Crystal  Space group  Method  Result
RhPd2Bi4  C2/m  r²SCAN  elastic stiffness C46 14.9 GPa
V₆KO₁₁  #4  r²SCAN+U  elastic stiffness C11 340 GPa; elastic stiffness C12 109 GPa; elastic stiffness C13 138 GPa; elastic stiffness C22 268 GPa; elastic stiffness C23 104 GPa; elastic stiffness C33 311 GPa
TaNi2Rh  P4/mmm  r²SCAN  elastic stiffness C11 386 GPa; elastic stiffness C12 213 GPa; elastic stiffness C13 185 GPa; elastic stiffness C33 365 GPa; elastic stiffness C44 154 GPa; elastic stiffness C66 148 GPa
meisserite (Na₅UO₂(HSO₄)(SO₄)₃·H₂O)  -  r²SCAN  elastic stiffness C45 2.9 GPa; elastic stiffness C46 -1.6 GPa; elastic stiffness C56 -0.7 GPa